crystal; space group; case; theory; remark; result; expt.
Ti3Ni2Si3Ge; Cm; in the unit cell of Hf3Ni2Si3Ge; r2SCAN-L; -; mean density of states in a window of roughly ±0.2 eV centred on E_F 0.598 states/eV per atom; -
ReIr8; I4/mmm; -; vdW-DF-cx; -; mean density of states in a window of roughly ±0.2 eV centred on E_F 0.743 states/eV per atom; -
FeCo2Ni; I-4m2; -; TM; -; "mean density of states in a window of roughly ±0.2 eV centred on E_F 0.759 states/eV per atom; mean carrier speed at the Fermi energy 3.590 10⁵ m/s; spin polarization near the Fermi level -59.56 %; highest spin moment of any atom 2.625 Bohr magnetons"; -
LaErNi4Ga2; P-6m2; -; DFT (r2SCAN); -; "mean density of states in a window of roughly ±0.2 eV centred on E_F 0.827 states/eV per atom; spin polarization near the Fermi level -29.12 %; highest spin moment of any atom 2.890 Bohr magnetons"; -
ZrSi2; Cmcm; -; DFT-PBEsol; -; "mean density of states in a window of roughly ±0.2 eV centred on E_F 0.230 states/eV per atom; arithmetic mean of the Voigt and Reuss shear moduli 103.2 GPa; Young's modulus (Voigt–Reuss–Hill average) 247.1 GPa; Poisson's ratio (Voigt–Reuss–Hill average) 0.196; longitudinal sound speed in the polycrystalline material 7.391 km/s; polycrystalline transverse sound velocity 4.543 km/s"; Young's modulus = 234.8 GPa (ceramic, 293 K, hot pressed, grain size 20-30 um), Poisson's ratio = 0.22
MgAuAg; I4mm; -; hybrid DFT (HSE06); -; "mean density of states in a window of roughly ±0.2 eV centred on E_F 0.260 states/eV per atom; mean carrier speed at the Fermi energy 13.47 10⁵ m/s"; -
Zr4AsSe5; C2/m; under biaxial strain of -2.4% in the (001) plane; DFT (r2SCAN); -; "mean density of states in a window of roughly ±0.2 eV centred on E_F 0.379 states/eV per atom; E_strained − E_unstrained 13.58 meV/atom; average in-plane stress (tensile positive) -3.908 GPa"; -
Ti5In4Ga; P4/mmm; -3% [110] uniaxial strain; r2SCAN-L; -; mean density of states in a window of roughly ±0.2 eV centred on E_F 0.775 states/eV per atom; -
Ba4Mg3Zn; P4/mmm; -; DFT (LDA); -; "mean density of states in a window of roughly ±0.2 eV centred on E_F 0.821 states/eV per atom; arithmetic mean of the Voigt and Reuss shear moduli 13.26 GPa; Young's modulus (Voigt–Reuss–Hill average) 32.91 GPa; elastic tensor component C11 31.04 GPa; elastic tensor component C12 14.21 GPa; elastic tensor component C13 17.47 GPa"; -
W6SeS3; Amm2; -; hybrid DFT (HSE06); -; mean density of states in a window of roughly ±0.2 eV centred on E_F 0.562 states/eV per atom; -
Sc2TeS; R3m; +2% biaxial strain in the (10-10) plane; mTASK; doubtful: the k-mesh, or the interpolation on it, may be too coarse; "mean density of states in a window of roughly ±0.2 eV centred on E_F 0.197 states/eV per atom; mean carrier speed at the Fermi energy 2.843 10⁵ m/s"; -
FeCo3Au3; Cm; -1.5% uniaxial strain along [100]; hybrid DFT (HSE06); -; "mean density of states in a window of roughly ±0.2 eV centred on E_F 0.310 states/eV per atom; spin polarization near the Fermi level -29.78 %; highest spin moment of any atom 3.325 Bohr magnetons"; -
Pd2Pt2Al; I4/mmm; -; hybrid DFT (HSE06); -; mean density of states in a window of roughly ±0.2 eV centred on E_F 0.414 states/eV per atom; -
CuAlO2; R3m; -; DFT (LDA); -; "mean density of states in a window of roughly ±0.2 eV centred on E_F 0.365 states/eV per atom; mean carrier speed at the Fermi energy 1.152 10⁵ m/s"; -
La3O; P6_322; -; optPBE-vdW; -; mean density of states in a window of roughly ±0.2 eV centred on E_F 1.273 states/eV per atom; -
InBNSb; P3m1; -; DFT-PBEsol; -; mean density of states in a window of roughly ±0.2 eV centred on E_F 0.222 states/eV per atom; -
PtNb2S4Se2; C2/m; -; rev-vdW-DF2; -; mean density of states in a window of roughly ±0.2 eV centred on E_F 0.187 states/eV per atom; -
Sc4C; Cmce; -; WC; -; mean density of states in a window of roughly ±0.2 eV centred on E_F 1.746 states/eV per atom; -
Sc2Cu2Al2InSn; Cmmm; under biaxial strain of +1.5% in the (100) plane; DFT-PBEsol; -; "mean density of states in a window of roughly ±0.2 eV centred on E_F 0.449 states/eV per atom; E_strained − E_unstrained 3.732 meV/atom; average in-plane stress (tensile positive) 2.254 GPa"; -
Hf6Ga2C; P4/mmm; -; DFT (r2SCAN); -; "mean density of states in a window of roughly ±0.2 eV centred on E_F 0.734 states/eV per atom; arithmetic mean of the Voigt and Reuss shear moduli 72.18 GPa; Young's modulus (Voigt–Reuss–Hill average) 183.9 GPa; elastic tensor component C11 242.3 GPa; elastic tensor component C12 82.81 GPa; elastic tensor component C13 94.12 GPa"; -
Pd6AuCu; P4/mmm; -; r2SCAN+SOC; doubtful; mean density of states in a window of roughly ±0.2 eV centred on E_F 1.014 states/eV per atom; -
MnFe4Al3; P4/mmm; -; PBEsol+SOC; doubtful: the run may have ended in a false, metastable or unconverged electronic or spin state; mean density of states in a window of roughly ±0.2 eV centred on E_F 1.131 states/eV per atom; -
SnGePb4; Cm; -; SCAN; -; mean density of states in a window of roughly ±0.2 eV centred on E_F 0.197 states/eV per atom; -
VTa2Se4; C2/m; -; DFT (r2SCAN); -; "mean density of states in a window of roughly ±0.2 eV centred on E_F 0.392 states/eV per atom; spin polarization near the Fermi level 38.77 %; highest spin moment of any atom 2.245 Bohr magnetons"; -